DFT results

Formula & Symmetry & Functional & Cell volume per atom [Å3/atom] \\
\hline
Ti2C & Fd-3m & MS-PBEl & 13.4 \\
VPd & Pmma & rMS-RPBEl & 13.9 \\